Simulation summary

- clean m-ZrO2(-111), surface Zr atom (bonded to 6 O, and to F of the adsorbate; 1.1 Å below the adsorbate-free surface's top heavy atom; one of 2 alike) beside intact adsorbed hexafluorobutadiene, at a coverage of 0.75/nm²: HSE06 ΔSCF on r2SCAN+rVV10 geometries (remark: its lab check passed, but had no case like this; its calibration, in a metal, may not carry over; at best metastable, as a reacted form is lower; less sure for a transition metal in a compound) Zr 3d5/2 BE (vs. E_vac of the adsorbate-free surface, one-point calibration to experiment) 186.93 eV